Simulation summary

| compound | symmetry | case | method | remark | result |
|---|---|---|---|---|---|
| Mo<sub>2</sub>IrRh | P4/mmm | - | optPBE-vdW | - | cell volume per atom 15.0 Å3/atom |
| La<sub>2</sub>Rh<sub>4</sub>NiPdB<sub>2</sub> | I4/mmm | +3% [001] uniaxial strain | HSE06 | - | calculated band gap 0.00 eV |
| Ag<sub>2</sub>ZnAsS<sub>4</sub> | I-42m | - | rev-vdW-DF2 | - | DOS within ~0.2 eV of E<sub>F</sub> 0.338 states/eV per atom |
| Zr<sub>2</sub>AuP | Amm2 | - | PBEsol | - | cell volume per atom 18.4 Å3/atom |
| V<sub>5</sub>Mo<sub>3</sub> | P4/mmm | - | optB86b-vdW | - | cell volume per atom 13.9 Å3/atom |
| BaRh<sub>2</sub>Sn | R-3m | +1.5% [0001] uniaxial strain | PBEsol | - | lowest zone-centre optic mode frequency (negative when imaginary) 53.82 cm-1 |
| CuAl2-type In<sub>2</sub>Cu | - | +3% shear, axes [001] and [100] | MACE-MPA-0 (machine-learned potential) | without LO-TO splitting | highest optical phonon frequency at Γ 153 cm-1 |
| hexagonal perovskite BaNiO3 | - | biaxially strained by -1.5% in the (10-10) plane | HSE06 | - | calculated band gap 3.16 eV |